Calculated properties

Crystal & Space group & System & Method & Remark & Result \\
\hline
a-HfO2 surface, OH coverage 6.7 nm⁻² & - & reaction O-H* + AlMe2(OiPr) → O-AlMe(OiPr)* + CH4 (first ligand exchange), periodic surface cell, 1.19 nm² & HSE06-D3(BJ)//r²SCAN+rVV10 & not checked against measurements; one patch of a glass that a learned potential made & adsorption energy before reaction (negative if bound) -2.67 eV; reaction energy (from the separated reactants to the separated products) -3.22 eV; reaction energy (from the separated reactants to the separated products, at the best site found) -3.90 eV; reaction energy (from the separated reactants to the adsorbed products, before desorption) -3.53 eV; desorption energy of the gaseous product 0.31 eV \\
interstitial H near the Si4O5N2/Si(001) interface & - & 1.3 Å on the Si side of interface 1, coordinated by 1 Si at charge +1 and by 1 Si at charge -1 & TASK & one site in one model; a metastable level in HSE06; includes a wider rearrangement of the stack; a lower state of another sort isn't counted; its depth differs with its charge; the same calculation in HSE06 missed its lab check & transition level above valence band of Si (+1/0) 0.64 eV \\
clean (111) facet of Cu & - & reaction [C2H3O2]* + Hf(MeCp)2Me(OMe) → Me* + [C2H3O2]Hf(MeCp)2(OMe)* (Hf(MeCp)2Me(OMe) = methoxo(methyl)bis(methylcyclopentadienyl)hafnium) at a full inhibitor layer of acetic acid (bound by AcOH → C2H3O2* + ½ H2; 6.7 per nm²), 1.48 nm² surface unit cell, gas-phase pressure of 10 Pa & transition-state theory on rev-vdW-DF2//r²SCAN+rVV10 & not checked against measurements; a higher saddle may lie on the way; a product has no bond to the surface, and might desorb; an unconfirmed saddle; with estimated vibrations & log10 of the net rate per site in s⁻¹, ignoring competing reactions (150 °C) -29.5; log10 of the net rate per site in s⁻¹, ignoring competing reactions (250 °C) -24.5; log10 of the net rate per site in s⁻¹, ignoring competing reactions (350 °C) -21.1 \\
tetragonal Ti2CN & I41/amd & Al diffusing by the vacancy mechanism, atomically ordered alloy, impurity substituting for titanium and paired with a vacant titanium site & optB86b-vdW on r²SCAN geometries & not checked against measurements & solute-vacancy binding energy (positive if they attract) 0.03 eV \\
a-Al2O3 with OH coverage of 7.2 nm⁻² & - & C atom (bonded to 3 H and C; one of 3 alike) of intact adsorbed tBuCOOH, at a coverage of 0.90/nm² & r²SCAN ΔSCF on r²SCAN+rVV10 geometries & one small patch, and a learned potential made the glass; the surface is metastable, as it has a lower form & core-level C 1s binding energy (from the vacuum level of the adsorbate-free surface, calibrated to one measured line) 290.41 eV \\
clean (110) facet of W & - & (cyclopentadienyl)tris(dimethylamido)hafnium adsorbed on a full inhibitor layer of CF3COOH (bound by CF3COOH → C2OF3* + O* + ½ H2; 3.4 per nm²), simulation cell cross-section 1.48 nm² & transition-state theory on optB88-vdW//r²SCAN+rVV10 & not checked against measurements; the adsorbed precursor is ionized, so this holds only at about one per cell; with estimated vibrations & Arrhenius activation energy of molecular desorption (250 °C) 1.42 eV; log10 of the rate constant of molecular desorption in s⁻¹ (150 °C) 2.2; log10 of the rate constant of molecular desorption in s⁻¹ (250 °C) 5.4; log10 of the rate constant of molecular desorption in s⁻¹ (350 °C) 7.6 \\
dissociative electron capture by LaI2(OH) in the gas phase giving LaI2 + OH⁻ & - & - & B2GP-PLYP-D3(BJ)//ωB97X-D3(BJ) & not checked against measurements & thermochemical threshold energy at 0 K 3.61 eV \\
Ta-doped β-Ga2O3 (C2/m, 8.33% of Ga sites substituted, 3.2×10²¹ cm⁻³) & - & neutral impurity under periodic boundary conditions, site surrounded by 6 O, cell held at the undoped r2SCAN lattice, without spin-orbit coupling & LAK on r²SCAN geometries & not checked against measurements; dopant states pin the Fermi level, so the carrier count is an estimate & band velocity relative to the undoped band's (corrected for the array's band folding, conduction band, at the level that 0.5 electrons per dopant would reach) 0.95; spectral weight kept by the unfolded band (conduction band, at the level that 0.5 electrons per dopant would reach) 89 %; share of the band on Ta (conduction band, at the level that 0.5 electrons per dopant would reach) 6.2 %; share of the band on the replaced atom before doping (conduction band, at the level that 0.5 electrons per dopant would reach) 4.2 % \\